We ran vdW-DF2 on neutral Zn on the Cd site (Zn(Cd)) (6-fold site) in Sn2ZnCd3O8 [Imm2, No. 44] (28-atom cell, from the pure elements) (remark: doubtful: it includes the strain energy of another functional's geometry) and found that its energy of formation is -1.44 eV.